Computed values

| Formula | Symmetry | System | Method | Remark | Result |
|---|---|---|---|---|---|
| diamond-cubic Ge | Fd-3m | Ga on Ge's site next to a vacancy of Ge, at the measured lattice, charge 0, spin 1/2, about Cs symmetry, nucleus: Ge with 4 Ge at 2.45 to 2.47 Å, 4.15 Å from the atom with the most spin | HSE06 hybrid DFT | sensitive to the k-mesh; rough, as it's sensitive to the k-mesh; the isotropic part lacks core polarization | isotropic ⁷³Ge hyperfine constant -13.6 MHz; ⁷³Ge axial hyperfine parameter b (defined by A∥ = a + 2b) -1.93 MHz |
| [Sb(C6H5O7)(OH)3]⁻ anion in water | - | octahedral, singlet, ligand bound by 1 alcohol O and 2 carboxyl O, protonated at carboxyl O; ligand, in any protonation state: citrate | B3LYP-D4/C-PCM with no outer waters | - | length of the O–H bond to the most positive H atom 0.973 Å; ZPVE 416.9 kJ mol⁻¹; co-ordination number of the antimony centre 6 |
| Si0.5Ge0.5(100)-(2×1) with one H per dimer atom | - | etch step (*Ge)SiF3 + HF(g) + H2O(g) → *GeH + H2O(g) + SiF4(g) (HF breaking the last Si-Ge back bond, with H2O as the proton's relay; once the site has reacted with 2 HF), at a site where one Si atom starts bonded to F at 1.58, F at 1.59, F at 1.59, Ge at 2.37 Å, 1.22 nm² cell | transition-state theory on HSE06-D3(BJ)//r²SCAN+rVV10 | r2SCAN+rVV10 missed its lab check on barriers; a lower path may exist; one random arrangement of the alloy | log10 of the unimolecular rate constant in s⁻¹ at 25 °C, adsorbed state to transition state -9.1; log10 of the unimolecular rate constant in s⁻¹ at 250 °C, adsorbed state to transition state -0.6; log10 of the unimolecular rate constant in s⁻¹ at 600 °C, adsorbed state to transition state 3.8 |
| thermal ALD of Co on Co(0001) from Co(EtCp)2 and O3 | - | doses: 10 Pa for 2 s then 100 Pa for 10 s, with 5 s purges | a mean-field microkinetic model on RPBE//rev-vdW-DF2 (worse than guessing on published processes) | this model missed its lab check; the growth of metal is probably false, as such processes give oxides; the model has no sink for the precursor's carbon, so any that stays limits growth; saturation is unsure, as dense layers rebuild the surface; no growth of Co, with solid Co3O4 favoured; that may be false, as this functional puts deposition too far uphill | net Co deposition per ALD cycle at 100 °C 0.00 atoms/nm²; net Co deposition per ALD cycle at 200 °C 0.00 atoms/nm²; net Co deposition per ALD cycle at 300 °C 0.00 atoms/nm²; net Co deposition per ALD cycle at 400 °C 0.00 atoms/nm² |
| cubic Sc2O3 | Ia-3 | N on O's site, net spin 0 μB at charge +1 and 1 μB at charge 0 | r2SCAN meta-GGA | a lower electronic state was found; such values missed their lab check | E_rel (q = +1, from the q = 0 geometry) 1.60 eV; E_rel (q = 0, from the q = +1 geometry) 3.56 eV |
| gaseous GaCl3(PH3) | - | name: trichloro(phosphine)gallium | binary-encounter-Bethe (BEB) theory on G0W0 levels//ωB97X-D3(BJ) | this method missed its lab check | total electron-impact ionization cross section at the peak 17.6 Å² |
| monoclinic HfO2 | P21/c | Ti on Hf's site next to Zr on Hf's site, charge +1, spin 1/2, about C1 symmetry, nucleus: Zr with 7 O at 2.03 to 2.24 Å, part of the defect, 2.24 Å from the atom with the most spin | DD-PBE0 on HSE06 geometries | - | net spin within the atom's Voronoi cell -0.011 electrons |
| AlH3Cl(ads) → AlH3(ads) + Cl(ads) on Al/Cu-terminated θ-CuAl2(101) | - | - | rev-vdW-DF2 | this method missed its lab check | intrinsic activation energy of the surface step, from the adsorbed reactant 0.14 eV |
| surface-hydroxylated (0001) α-Al2O3 (areal density of bridging OH = 15.3 nm⁻²) | - | N atom (in a molecule with no bond to the surface; bonded to H, C and N; donating an H bond to O) of intact adsorbed 1,2,4-triazole, coverage 0.73 per nm² | PBEsol ΔSCF on r²SCAN+rVV10 geometries | - | N 1s core-level binding energy (CLBE, from the surface's pre-adsorption vacuum level, aligned to one measured peak) 405.49 eV |
| 4H-SiC (P63mc) with Tl on 2.78% of the C sites (1.3×10²¹ cm⁻³) | - | periodic array of neutral dopants, site beside 4 Si (hexagonal), at the undoped r2SCAN lattice, site symmetry 3m, no spin-orbit coupling | r2SCAN meta-GGA | not checked against measurements; another form is close in energy, and other methods may prefer it | doping-induced shift of the lowest level of the split conduction band edge (minority spin) -1.468 eV; spectral weight (SW) of the lowest-energy minority-spin level arising from CBM splitting 7 %; minority-spin CB edge shift (doped − undoped), second-lowest split level -0.005 eV; minority-spin spectral weight of the second-lowest level of the split conduction band edge 68 %; doping shift of the third-lowest level of the split conduction-band edge in the minority-spin channel 0.160 eV; percentage spectral weight of the third-lowest split CBM level, minority-spin channel 17 % |
| hexagonal Ta2AlC | P6_3/mmc, No. 194 | interstitial F diffusion, at the highest saddle for diffusion within the (001) plane, F next to 2 Al and 1 Ta | r2SCAN meta-GGA | - | lower local-mode energy ħω_⊥ of fluorine transverse to the path (frozen host) 33 meV; higher vibrational energy ħω of F perpendicular to the migration path (host atoms fixed) 39 meV |
| amorphous In-Ga oxide (In:Ga = 2:1) | - | Ga atom (bonded to 5 O at 1.88 to 1.96 Å), defect-free, quenched sample 5 | HSE06 on r²SCAN geometries | such values missed their lab check; a learned potential made the glass | ⁷¹Ga QCC (C_Q) 24.4 MHz |
| gas-phase protolysis Ru(acac)2(CO)2 + N2H4 → Ru(NH2NH)(acac)(CO)2 + Hacac | - | Hacac: acetylacetone (enol), acac: acetylacetonate | ωB97X-D3(BJ) | - | ΔS‡ (298 K, 1 bar, singlet path, vs. separated reactants) -175.4 J/(mol K); zero-point energy correction to the activation enthalpy from separated reactants (singlet pathway) 1.8 kJ mol⁻¹ |
| hydroxylated rutile SnO2(110) at terminal and bridging OH coverages of 4.7 and 4.7 per nm² | - | reaction O-H* + InCp → O-In* + CpH (first ligand exchange), 1.29 nm² cell | r²SCAN+rVV10 | sensitive to the slab's thickness | zero-point energy correction to the activation energy from the adsorbed state -0.19 eV; ZPE correction to the transition state energy, referenced to the separated reactants -0.16 eV; ZPE contribution to the overall reaction energy, with reactants and products both at infinite separation -0.03 eV |
| short-circuited W(110)/HfO2(001)/W(110) capacitor with a polar Pca2_1 film | - | 8 cation planes thick, bcc W strained to fit the film, abrupt single-domain model, polarization counted from cubic fluorite, with 1 O added for each outermost cation at its top interface, polarized away from the top interface, planes counted from the interface that the polarization points away from | r²SCAN+rVV10 | not checked against measurements | out-of-plane polar cation–anion displacement δz in cation plane 7 0.30 Å |
| La/Ta co-substituted HfO2 (monoclinic, P21/c) with cation fractions of 6.25% and 6.25%, respectively | - | clamped to the polar phase's (001) plane at -2% biaxial strain, in its own lowest orientation, one quasi-random Hf28La2Ta2O64 cell | HSE06 on r²SCAN+rVV10 geometries | not checked against measurements | highest occupied level relative to that of the polar Pca2_1 film, aligned at the anions -0.04 eV; conduction band minimum relative to that of the polar Pca21 film (aligned at the anions) -0.13 eV |
| near-interface regular Zr–O bond, a-ZrO2 on a-Al2O3 | - | 1.3 Å into the amorphous ZrO2 from interface 1, total charge 0, reaction: Zr-O + H2 → Zr-H + H-O | HISS | one path at one site in one model; an end point may not be fully relaxed; more than one step, with one saddle converged; not checked against measurements | forward reaction barrier 0.48 eV |
| zinc-blende BP | F-43m | Ca on B's site | DD-RSH-CAM | this method missed its lab check on levels | PL band width W(300 K) for hole capture by the -1 state 0.25 eV |
| WSi2 | I4/mmm | F trapped at a vacancy of W, F next to 1 Si, including the vacancy's formation, F taken from HF with release of H2, removed W referred to the pure element | r²SCAN+rVV10 on rescaled r²SCAN geometries | not checked against measurements; vacancy energies converge slowly with the cell's size in this crystal | solution energy without ZPE correction 4.29 eV; zero-point-corrected dissolution energy (zero-point term from r²SCAN) 4.24 eV |
| orthorhombic hafnium disilicide | Cmcm, No. 63 | isolated [100] wire in vacuum, 0.58 nm in diameter,, 6 atoms per repeat, as Hf2Si4, 300 K, current along the wire | r2SCAN meta-GGA | not checked against measurements; magnetic here, unlike the bulk, perhaps spuriously; another spin state competes | ballistic conductance 3.47 G₀; conductance per unit cross-section in the ballistic limit 1.01 ×10¹⁵ S/m²; (G_bal/A)/(G_bal/A)_bulk 2.77; fraction of bulk conductivity at the same constant scattering time 2.07; ratio of majority-spin to total ballistic conductance 42 % |
| elementary step CHCCCHCHO* + O* → CHCCCHCO* + OH* on Ir(100) | - | - | optB88-vdW//rev-vdW-DF2 | not checked against measurements | ΔE_rxn (species adsorbed separately) -0.31 eV |
| wurtzite ZnO with Co on 4.17% of the cation sites | - | stress-free, one quasi-random Zn46Co2O48 cell | HSE06 on r²SCAN+rVV10 geometries | this method missed its lab check; a structure has almost no gap, so the k-mesh may be too coarse | computed bandgap energy (counting any defect levels) 2.0 eV |
| the reaction H2* + I* → HI* + H* on Al/Sc-terminated Al3Sc(111) precovered with 6.0 I per nm² | - | 1.16 nm² cell | optB88-vdW//rev-vdW-DF2 | the same calculation in rev-vdW-DF2 missed its lab check on clean surfaces' barriers; the barrier may be too high, as the path starts above the reactants' lowest state | activation energy relative to the separately adsorbed reactants 1.13 eV; Ea of the reverse step, with the products adsorbed apart as the reference 0.54 eV |
| cubic nickel monoaluminide | Pm-3m, No. 221 | in shear on (110) along [1-10], other stresses relaxed | r2SCAN meta-GGA | past the first instability in r2SCAN | τ_true(γ = 49%) 20.6 GPa; τ_true(γ = 52.5%) 21.7 GPa; τ_true(γ = 56%) 21.9 GPa; τ_true(γ = 57.8%) 21.6 GPa; τ_true(γ = 59.5%) 21.0 GPa |
| cubic CuBe | Pm-3m, No. 221 | - | r2SCAN meta-GGA | - | net Bader charge of Be on the site with 8 Cu and 6 Be nearest neighbors 1.41 e; net Bader charge of Cu on the site with 8 Be and 6 Cu nearest neighbors -1.41 e |
| initially bare tetragonal SrTiO3(001), SrO-ended, after replacing 5.0 O per nm² by 2 Cl each | - | removal of one surface atom as SrCl2(g), 1.21 nm² cell | rev-vdW-DF2//r²SCAN+rVV10 | not checked against measurements; a rebuilt layer, which a real surface needn't reach; an upper bound | ΔE_removal at the most favorable site found, with any ligands drawn from the surface 3.03 eV |
| tetragonal (P42/nmc) HfO2 with Tb on 6.25% of the cation sites and compensating vacancies on 1.56% of the O sites | - | stress-free, one quasi-random Hf30Tb2O63 cell | r2SCAN meta-GGA | not checked against measurements; the tetragonal cell is distorted, and is tetragonal only on average; the atoms moved further after the cell was relaxed, which leaves some stress | shortest cell edge in the pseudocubic setting 5.087 Å; intermediate pseudocubic lattice parameter 5.095 Å; longest pseudocubic lattice constant 5.188 Å |
| bare (010) face of beta-Ga2O3 | - | C atom (in C4F5; bonded to F and C, and to O of the surface) of reacted hexafluorobutadiene (split into F (on Ga) and C4F5 (on Ga and O)), coverage 0.73 per nm² | PBEsol ΔSCF on r²SCAN+rVV10 geometries | its lab check passed, but had no case like this; the surface is metastable, as it has a lower form; other products may be lower; less sure, as electrons probably drifted into a level that the hole pulls down | C 1s core-level binding energy (CLBE, from the surface's pre-adsorption vacuum level, aligned to one measured peak) 295.10 eV |
| polar o-Hf0.5Zr0.5O2 co-doped with cation-site Al (3.12%) and anion-site H (1.56%) | - | stress-free, one quasi-random Zr16Hf15AlO63H cell, single domain, axis 1 the long one and 3 along the polarization as counted from fluorite | r2SCAN meta-GGA | not checked against measurements | elastic modulus C44 90 GPa; elastic modulus C55 83 GPa; elastic modulus C66 124 GPa |
| tetragonal Ti2CN | I4_1/amd, No. 141 | substitutional Sn impurity at the N site, an ordered alloy | r2SCAN meta-GGA | not checked against measurements | E_sol(Sn) vs. bulk Sn and N2 10.45 eV |
| ZrC | Fm-3m | Rh on C's site | RPBE on r²SCAN geometries | not checked against measurements | solution energy of Rh relative to bulk Rh and diamond 4.20 eV |
| amorphous Si2N2O surface bearing 1.7 NH2 groups, 3.4 OH groups and 3.4 NH groups per square nanometer | - | etch step (*NH)2(*O)SiF + HF(g) + HF(g) → (*NH)(*O)SiF2 + *NH2 + HF(g) (HF breaking the Si-N back bond, with a second HF as the proton's relay), at the Si that starts bonded to F at 1.59, O at 1.64, N at 1.69 and N at 1.71 Å, whose 1.71 Å bond breaks, 1.18 nm² cell | HSE06-D3(BJ)//r²SCAN+rVV10 | not checked against measurements; its edge-sharing tetrahedra may be unusually reactive; one patch of a glass that a learned potential made; one site of one small amorphous model; the surface is metastable, as it has a lower form | energy of the separated products relative to the separated reactants -1.17 eV; relative energy of the adsorbed product state (separated reactants = 0) -1.50 eV; energy required to desorb the volatile reaction product 0.33 eV |